Within optB88-vdW, an ultrathin sheet of ordered TiCl$_{1.5}$Br$_{1.5}$ [R3] (2L) is found to have a magnetic moment per atom of 0.25 μB per atom.